First-principles data

Compound	Symmetry	System	Theory	net spin moment [μB/atom]
C2Co4IrRuSc2	I4/mmm, no. 139	-	PBEsol	0.09
UFeGa5	P4/mmm	-	PBEsol+SOC	0.10
NiPt7	Fm-3m, no. 225	-3% uniaxial strain along [111]	mBEEF	0.27
S8SnVW2	Imm2, no. 44	-1.5% biaxial strain in the (010) plane	BEEF-vdW	0.10